Simulation summary

MgHgBe2Te4 (P3m1) | PBEsol | elastic stiffness coefficient c13 29.17 GPa | elastic stiffness coefficient c33 108.2 GPa | elastic stiffness coefficient c44 9.29 GPa | isotropic Poisson ratio (VRH) 0.341 | aggregate compressional wave velocity V_P 3.447 km s⁻¹ | speed of sound (shear waves, polycrystal) 1.691 km s⁻¹
Ca₂BiI (R3̄m) | optB88-vdW | elastic stiffness coefficient c13 15.77 GPa | elastic stiffness coefficient c33 40.30 GPa | elastic stiffness coefficient c44 15.58 GPa | isotropic Poisson ratio (VRH) 0.249 | aggregate compressional wave velocity V_P 3.168 km s⁻¹ | speed of sound (shear waves, polycrystal) 1.832 km s⁻¹
Hf₂ZrRh (P4/mmm) | PBEsol | elastic stiffness coefficient c13 99.20 GPa | elastic stiffness coefficient c33 176.6 GPa | elastic stiffness coefficient c44 74.81 GPa | isotropic Poisson ratio (VRH) 0.320 | aggregate compressional wave velocity V_P 4.176 km s⁻¹ | speed of sound (shear waves, polycrystal) 2.150 km s⁻¹
Sr3Se2Te (P-3m1) | SOGGA | elastic stiffness coefficient c13 29.88 GPa | elastic stiffness coefficient c33 66.79 GPa | elastic stiffness coefficient c44 35.79 GPa | isotropic Poisson ratio (VRH) 0.240 | aggregate compressional wave velocity V_P 4.014 km s⁻¹ | speed of sound (shear waves, polycrystal) 2.347 km s⁻¹
LiYS₂ (P3m1) | PBEsol | elastic stiffness coefficient c13 24.07 GPa | elastic stiffness coefficient c33 77.93 GPa | elastic stiffness coefficient c44 2.78 GPa | isotropic Poisson ratio (VRH) 0.365
TiRhCu2 (I4/mmm) | PBEsol | elastic stiffness coefficient c13 146.3 GPa | elastic stiffness coefficient c33 262.8 GPa | elastic stiffness coefficient c44 113.5 GPa | isotropic Poisson ratio (VRH) 0.342 | aggregate compressional wave velocity V_P 5.622 km s⁻¹ | speed of sound (shear waves, polycrystal) 2.754 km s⁻¹
YRhH₆ (R3̄m) | r²SCAN | elastic stiffness coefficient c13 45.02 GPa | elastic stiffness coefficient c33 135.6 GPa | elastic stiffness coefficient c44 37.69 GPa | isotropic Poisson ratio (VRH) 0.252 | aggregate compressional wave velocity V_P 5.398 km s⁻¹ | speed of sound (shear waves, polycrystal) 3.108 km s⁻¹
Ta₃In (P4/mmm) | optB88-vdW | elastic stiffness coefficient c13 117.3 GPa | elastic stiffness coefficient c33 192.7 GPa | elastic stiffness coefficient c44 92.34 GPa | isotropic Poisson ratio (VRH) 0.301 | aggregate compressional wave velocity V_P 4.172 km s⁻¹ | speed of sound (shear waves, polycrystal) 2.227 km s⁻¹
ordered AgI₀.₇₅Br₀.₂₅ (I4̄2m) | PBEsol | elastic stiffness coefficient c13 32.53 GPa | elastic stiffness coefficient c33 38.62 GPa | elastic stiffness coefficient c44 9.03 GPa | isotropic Poisson ratio (VRH) 0.420 | aggregate compressional wave velocity V_P 2.722 km s⁻¹ | speed of sound (shear waves, polycrystal) 1.012 km s⁻¹
RbBaAs (P6₃/mmc) | PBEsol | elastic stiffness coefficient c13 13.61 GPa | elastic stiffness coefficient c33 43.61 GPa | elastic stiffness coefficient c44 22.96 GPa | isotropic Poisson ratio (VRH) 0.231 | aggregate compressional wave velocity V_P 3.245 km s⁻¹ | speed of sound (shear waves, polycrystal) 1.920 km s⁻¹
Cd₅OTe₄ (I4̄m2) | PBEsol | elastic stiffness coefficient c13 40.42 GPa | elastic stiffness coefficient c33 52.55 GPa | elastic stiffness coefficient c44 10.06 GPa | isotropic Poisson ratio (VRH) 0.390 | aggregate compressional wave velocity V_P 3.210 km s⁻¹ | speed of sound (shear waves, polycrystal) 1.362 km s⁻¹
LaSb2O4Br (P4/mmm) | LDA | elastic stiffness coefficient c13 39.40 GPa | elastic stiffness coefficient c33 94.87 GPa | elastic stiffness coefficient c44 29.08 GPa | isotropic Poisson ratio (VRH) 0.270 | aggregate compressional wave velocity V_P 4.578 km s⁻¹ | speed of sound (shear waves, polycrystal) 2.571 km s⁻¹
Cd2Al2S2Se3 (P-3m1) | PBEsol+D3(BJ) | elastic stiffness coefficient c13 28.24 GPa | elastic stiffness coefficient c33 73.26 GPa | elastic stiffness coefficient c44 16.93 GPa | isotropic Poisson ratio (VRH) 0.308
BaMgOS (P63mc) | PBEsol | elastic stiffness coefficient c13 42.71 GPa | elastic stiffness coefficient c33 77.69 GPa | elastic stiffness coefficient c44 29.60 GPa | isotropic Poisson ratio (VRH) 0.315 | aggregate compressional wave velocity V_P 4.813 km s⁻¹ | speed of sound (shear waves, polycrystal) 2.504 km s⁻¹
Cs₂SeN₂ (R3̄m) | BEEF-vdW | elastic stiffness coefficient c13 6.51 GPa | elastic stiffness coefficient c33 25.93 GPa | elastic stiffness coefficient c44 6.88 GPa | isotropic Poisson ratio (VRH) 0.257 | aggregate compressional wave velocity V_P 2.451 km s⁻¹ | speed of sound (shear waves, polycrystal) 1.402 km s⁻¹
PdCu₂Al (P4/mmm) | r²SCAN | elastic stiffness coefficient c13 137.8 GPa | elastic stiffness coefficient c33 206.5 GPa | elastic stiffness coefficient c44 87.11 GPa | isotropic Poisson ratio (VRH) 0.345
ZrGe₄SiN₈ (R3m) | PBEsol | elastic stiffness coefficient c13 114.6 GPa | elastic stiffness coefficient c33 387.6 GPa | elastic stiffness coefficient c44 126.3 GPa | isotropic Poisson ratio (VRH) 0.248 | aggregate compressional wave velocity V_P 8.107 km s⁻¹ | speed of sound (shear waves, polycrystal) 4.695 km s⁻¹
KLiBeTe2 (P3m1) | vdW-DF3-opt2 | elastic stiffness coefficient c13 14.61 GPa | elastic stiffness coefficient c33 53.81 GPa | elastic stiffness coefficient c44 17.78 GPa | isotropic Poisson ratio (VRH) 0.271 | aggregate compressional wave velocity V_P 3.573 km s⁻¹ | speed of sound (shear waves, polycrystal) 2.004 km s⁻¹
PdAuIn2 (P-3m1) | HSE06 | elastic stiffness coefficient c13 66.40 GPa | elastic stiffness coefficient c33 183.2 GPa | elastic stiffness coefficient c44 29.43 GPa | isotropic Poisson ratio (VRH) 0.430
Ti2WCu (P4/mmm) | r²SCAN | elastic stiffness coefficient c13 112.7 GPa | elastic stiffness coefficient c33 217.5 GPa | elastic stiffness coefficient c44 60.83 GPa | isotropic Poisson ratio (VRH) 0.343 | aggregate compressional wave velocity V_P 5.007 km s⁻¹ | speed of sound (shear waves, polycrystal) 2.449 km s⁻¹
RbNaZnSe₂ (I4̄m2) | PBEsol | elastic stiffness coefficient c13 12.48 GPa | elastic stiffness coefficient c33 35.20 GPa | elastic stiffness coefficient c44 8.05 GPa | isotropic Poisson ratio (VRH) 0.282 | aggregate compressional wave velocity V_P 3.103 km s⁻¹ | speed of sound (shear waves, polycrystal) 1.708 km s⁻¹
Mg2Pb3S3Se2 (R-3m) | PBEsol | elastic stiffness coefficient c13 47.09 GPa | elastic stiffness coefficient c33 100.6 GPa | elastic stiffness coefficient c44 42.81 GPa | isotropic Poisson ratio (VRH) 0.284 | aggregate compressional wave velocity V_P 3.999 km s⁻¹ | speed of sound (shear waves, polycrystal) 2.197 km s⁻¹
TiTaC (R3m) | PBEsol | elastic stiffness coefficient c13 119.2 GPa | elastic stiffness coefficient c33 311.8 GPa | elastic stiffness coefficient c44 15.95 GPa | orientationally averaged unscreened plasma frequency 4.592 eV | ω_p (basal plane) 4.315 eV | Drude ħω_p (c-axis component) 5.102 eV
FrYS2 (P63/mmc) | PBEsol | elastic stiffness coefficient c13 26.22 GPa | elastic stiffness coefficient c33 92.50 GPa | elastic stiffness coefficient c44 24.89 GPa | isotropic Poisson ratio (VRH) 0.257 | aggregate compressional wave velocity V_P 3.853 km s⁻¹ | speed of sound (shear waves, polycrystal) 2.205 km s⁻¹
ZnTaN2 (P4/mmm) | PBEsol | elastic stiffness coefficient c13 185.5 GPa | elastic stiffness coefficient c33 517.8 GPa | elastic stiffness coefficient c44 107.8 GPa | orientationally averaged unscreened plasma frequency 6.336 eV | ω_p (basal plane) 6.721 eV | Drude ħω_p (c-axis component) 5.486 eV
Ag2GaAlS4 (I-4) | LDA | elastic stiffness coefficient c13 72.09 GPa | elastic stiffness coefficient c33 96.97 GPa | elastic stiffness coefficient c44 28.34 GPa | isotropic Poisson ratio (VRH) 0.373 | aggregate compressional wave velocity V_P 5.008 km s⁻¹ | speed of sound (shear waves, polycrystal) 2.254 km s⁻¹
MoCu₂ (I4/mmm) | PBEsol | elastic stiffness coefficient c13 179.2 GPa | elastic stiffness coefficient c33 234.7 GPa | elastic stiffness coefficient c44 128.7 GPa | isotropic Poisson ratio (VRH) 0.342 | aggregate compressional wave velocity V_P 5.563 km s⁻¹ | speed of sound (shear waves, polycrystal) 2.728 km s⁻¹
K₅AgO₂Po (P4/mmm) | PBEsol | elastic stiffness coefficient c13 14.79 GPa | elastic stiffness coefficient c33 48.00 GPa | elastic stiffness coefficient c44 7.56 GPa | isotropic Poisson ratio (VRH) 0.296 | aggregate compressional wave velocity V_P 3.331 km s⁻¹ | speed of sound (shear waves, polycrystal) 1.792 km s⁻¹
CuSiAsS (R3m) | r²SCAN | elastic stiffness coefficient c13 41.72 GPa | elastic stiffness coefficient c33 169.3 GPa | elastic stiffness coefficient c44 34.27 GPa | isotropic Poisson ratio (VRH) 0.281 | aggregate compressional wave velocity V_P 5.737 km s⁻¹ | speed of sound (shear waves, polycrystal) 3.168 km s⁻¹
AlAsSnSe (P3m1) | optB88-vdW | elastic stiffness coefficient c13 15.25 GPa | elastic stiffness coefficient c33 28.84 GPa | elastic stiffness coefficient c44 12.02 GPa | isotropic Poisson ratio (VRH) 0.245
Hf₂N₂S (I4/mmm) | HSE06 | elastic stiffness coefficient c13 101.0 GPa | elastic stiffness coefficient c33 259.4 GPa | elastic stiffness coefficient c44 9.44 GPa | isotropic Poisson ratio (VRH) 0.385
Co₄Pt₅ (I4/mmm) | PBEsol | elastic stiffness coefficient c13 219.5 GPa | elastic stiffness coefficient c33 329.1 GPa | elastic stiffness coefficient c44 153.3 GPa | max. atomic spin moment m_s 1.889 μ_B | isotropic Poisson ratio (VRH) 0.316 | aggregate compressional wave velocity V_P 4.817 km s⁻¹